crystal  space group  case  method  remark  result  measured
orthorhombic GeSe2  Fdd2  -  TPSS  -  calculated smallest direct gap 1.650 eV  GeSe2 (P21/c): band gap 2.5 eV (crystalline)
rhombohedral Ni2Cu5(11-20) slab  R-3m  d_slab = 6.3 Å  GGA-PBE  -  net magnetic moment 0.1 μB per atom  -
zincblende GeC  F-43m  -  GGA-PBE  -  volume 12 Å³ per atom  -
stishovite (SiO2)  P4_2/mnm  (001)-oriented surface, d_slab = 5.4 Å  PBE+D4  -  surface energy 1.5 J/m²  SiO2 (phase not stated): mean surface energy 0.287 J/m²
tetragonal NiAs2O4  P4_2/mbc  -  PBE+U  -  largest spin moment on one atom 1.739 μB  -
W2MoS6  Cm  sheet, 2 layers  PBE+D3(BJ)  doubtful  electron affinity 4.0 eV  -
α-SnO  P4/nmm  Sb substituting for Sn, 25% Sb  rev-vdW-DF2  -  density of states within about 0.4 eV of the Fermi level 0.217 states/eV per atom  -
tetragonal ordered GaP0.6As0.4  I-4m2  -  MACE-MPA-0+D3(BJ) (machine-learned potential)  -  volume 21 Å³ per atom  -